yttrium oxyselenide (P-3m1) / r2SCAN / gap slope with pressure: 14.6 meV/GPa / computed gap slope with log volume: -1.72 eV / computed least direct gap slope with log volume: -2.83 eV / hydrostatic bulk modulus: 118 GPa
Mg5Ag2In2 (Cmce) / r2SCAN / nearest neighbours (Mg–Ag): 2.76 Å / nearest neighbours (Mg–In): 2.96 Å
Co3Ni (P21/m) / r2SCAN (remark: metallic, and in good metals electrons carry most of the heat) / bulk over shear modulus: 2.11 / longitudinal sound speed: 6.35 km/s / transverse sound speed: 3.42 km/s / mean sound speed: 3.82 km/s / Debye temperature: 517 K / minimum lattice thermal conductivity: 1.5 W/(m K)
Bi2InO4Br (P4/mmm) / r2SCAN / field gradient Vzz (Bi): -26.6 ×10²¹ V/m² / field gradient's asymmetry (Bi): 0.00 / quadrupole coupling size (Bi): 272 MHz / highest NQR line (Bi): 45.3 MHz / field gradient Vzz (In): -0.50 ×10²¹ V/m² / field gradient's asymmetry (In): 0.00
pyrochlore praseodymium zirconate / r2SCAN shifted to the HSE06 gap / onset of direct absorption at 10 per μm: 6.41 eV / direct absorption at 589 nm: 0.00 per μm / efficiency of an ideal solar cell 0.5 μm thick by direct absorption: 0.0 %
VGaAl2 (I4/mmm) / r2SCAN / interband ε2 (0.5 eV): 14 / interband ε2 (0.75 eV): 16 / interband ε2 (1 eV): 17 / interband ε2 (1.25 eV): 14 / interband ε2 (1.5 eV): 16 / interband ε2 (2 eV): 26
RbSe6 (C2/c) / r2SCAN+rVV10 / mean Bader basin volume (Rb): 25.4 Å³ / mean Bader basin volume (Se): 29.2 Å³
Cs2CuMnCl6 (P4/nmm) / r2SCAN+U+rVV10 / electron density of states mass: 2.7 m_e / effective density of conduction states at 300 K: 1.1e+20 per cm³ / distance to the next conduction band of its spin: 0.00 eV / distance to the conduction bottom of the other spin: 3.05 eV / hole mass: 0.89 m_e / hole density of states mass: 1.4 m_e